First-principles data

According to rev-vdW-DF2, the reaction Ru(Me-amd)2* + O* → Ru(CH3NC(CH3)NCH2)(Me-amd)* + OH* on Ru(0001) (Me-amd: N,N'-dimethylacetamidinate) has a C-H distance in the transition state (breaking bond) of 1.45 Å, a H-O distance in the transition state (forming bond) of 1.24 Å, a magnitude of the transition state's imaginary frequency (rigid slab) of 1396 cm-1, a net Bader charge on the adsorbate in the transition state of -1.51 e and a zero-point correction to the forward barrier of -0.15 eV.